Calculated properties

1. IrSbTe (space group #198), (001) slab, 12.8 Å slab: DFT (LDA) surface energy 1.4 J/m2
2. Mg₂Pd₂In₃ (space group #12), (110) slab, 7.8 Å slab: DFT-HSE06 (remark: doubtful: it includes the strain energy of another functional's geometry) surface energy 0.8 J/m2